Computed values

Σ5 (210)[001] symmetric tilt CSL boundary in L1₂ Al<sub>3</sub>Sc with Al substituted by Ag, substitutional at an Al site 2.2 Å from the GB plane, one solute per 1.12 nm² / r²SCAN (remark: not checked against measurements) / E<sub>seg</sub> relative to a substitutional site in bulk Al<sub>3</sub>Sc (negative if bound) -0.23 eV